Computed values

Formula  Space group  System  Theory  Remark  Result
MnPtSn  #131  -  rev-vdW-DF2  -  calculated band gap 0.00 eV
Mo$_{3}$Nb$_{3}$Al$_{2}$C$_{4}$  #164  uniaxially strained by -1.5% along [11$\bar{2}$0], zero transverse strain  LAK  -  calculated band gap 0.00 eV
ordered In$_{0.25}$Ga$_{0.25}$Al$_{0.5}$P  #156  ordering with P3m1 symmetry, 10% of pairs unlike  GFN1-xTB (tight binding)  -  E − E(P3m1 order, 40% unlike pairs) 27.08 meV/atom
NbRh$_{2}$CuAl$_{8}$  #65  -  PBE  -  volumetric mass density 4.441 g/cm3; average distance from each atom to its closest neighbor 2.589 Å; a-axis lattice constant 5.588 Å; unit cell dimension b 8.848 Å; c-axis lattice parameter 8.745 Å; average distance from the Nb site to its 10 nearest neighbors 2.657 Å
AuCuSbBi  P3m1  -  r2SCAN  -  volume per atom 22.4 A^3/atom
Ba2CrReO6  Fm-3m  -  PBE+U  doubtful  near-Fermi-level density of states (DOS, window half-width ≈ 0.2 eV) 0.313 states/eV per atom; degree of spin polarisation around E$_{F}$ -100 %; maximum atom-resolved spin moment 2.703 μB
AuCu3-type LaBi$_{3}$  -  -  RPBE  doubtful  Fermi-surface average of v$_{F}$ 7.733 10⁵ m/s
In2BP2As  Imm2  -  PET-OMAD-S (machine-learned potential)  -  θ$_{D}$^el 348.5 K